| Formula | Space group | Method | Bulk modulus B [GPa] |
|---|---|---|---|
| BeZnSi2Bi4 | I-4 | PET-MAD-S 1.6 (machine-learned potential) | 46 |
| Ca2TeH2 | I4/mmm | PBEsol | 46 |